Simulation summary

| Crystal | Symmetry | System | Functional | Remark | Result |
|---|---|---|---|---|---|
| L21 InNi2U | - | +3.6% equibiaxial strain in (001) | BEEF-vdW | without LO-TO splitting | ω_max(Γ) 158 cm-1 |
| C2H9N4S4P | Cc | - | rVV10 | - | theoretical energy band gap 2.79 eV |
| Pd6NiCr | P4/mmm | - | MACE-MPA-0 (machine-learned potential) | not the ground state | bulk elastic modulus 155 GPa |
| C6H12O6Re2S2 | P-1 | under 2 GPa pressure | DFT-HSE06 | - | theoretical lowest direct band-gap energy E_dir 3.164 eV |